Computed values

Q: What does rev-vdW-DF2 give for ThZn2 [P6/mmm] ([1-100]–[11-20] shear strain: +2.4%)?
A: The density of states within about 0.2 eV of the Fermi energy is 1.104 states/eV per atom.

Task: estimate the DFT (r2SCAN) result for cubic lead titanate (Pmmm prior to relaxation).
Answer: calculated E_gap 1.96 eV